crystal; space group; system; functional; remark; engineering shear strain at the peak stress [%]
cadmium telluride; F-43m; sheared along [001] on (110), cell otherwise free to relax; DFT-r2SCAN; "not checked against measurements; the crystal gives way abruptly"; 25.4